{"formula": "CsKPbO3", "sg": "P21/m", "xc": "MS2", "remark": "doubtful: it includes the strain energy of another functional's geometry", "energy of mixing from Cs2PbO3 and K2PbO3 in the Cmcm structure [meV/atom]": -21.21}